Q: What does optB88-vdW give for SrZn2Al6 (P4/mmm) (remark: doubtful)?
A: The density of states within about 0.4 eV of the Fermi level is 0.411 states/eV per atom.

Task: estimate the DFT-r2SCAN result for a (11-20) slab of CsSrBiBr6 (P312) (15.3 Å thick).
Answer: calculated smallest direct gap 3.376 eV

Task: estimate the DFT-HSE06 result for a (10-10) slab of Y2Ir3Ga (P6_3/mmc) (4.7 Å thick) (remark: doubtful: the k-mesh, or the interpolation on it, may be too coarse).
Answer: work function 3.35 eV

Task: estimate the DFT-HSE06 result for an Ag-on-Ca substitution in CaNbO3 (R3c) (1 out of 6).
Answer: density of states within about 0.4 eV of the Fermi level 0.236 states/eV per atom

Task: estimate the r²SCAN+SOC result for Bi substituting for Si (site 9 of 10) in Sn3GeSi10 (Cm) (1 in 50).
Answer: density of states within about 0.4 eV of the Fermi level 0.122 states/eV per atom

Task: estimate the DFT-r2SCAN result for a (100) slab of ordered Sc0.2In0.8N (I4/m) (7.3 Å thick) (remark: doubtful: the cells may differ in a second way, such as a distortion that only some of them made, so their differences needn't come from the stated change).
Answer: ionization potential 4.45 eV

Q: What does DFT-r2SCAN give for a Mn-on-Ru substitution in La5Ru3Al2 (I2_13) (1 out of 12)?
A: The substitution energy is 1.41 eV.

Q: What does DFT-PBEsol give for a neutral As-on-Sb antisite defect (next to 1 Al and 3 Ga) in ordered Ga0.5Al0.5As0.5Sb0.5 (R3m) (pure-element reservoirs, 32-atom supercell)?
A: The formation energy is -0.43 eV.

Q: What does rVV10 give for a sheet of gold(I) iodide (C2/m) (1 ML)?
A: The ionization potential is 5.03 eV.

Task: estimate the DFT-r2SCAN result for Ca5MgS6 (C2/m).
Answer: mean distance from S to its 6 nearest neighbours 2.814 Å

Task: estimate the DFT-r2SCAN result for ZrV3Mo2N6 (P3m1).
Answer: density of states within about 0.4 eV of the Fermi level 0.517 states/eV per atom

Q: What does DFT-HSE06 give for the (001) surface of Pb5SSe4 (I4/m) (12.1 Å film)?
A: The electron affinity is 3.10 eV.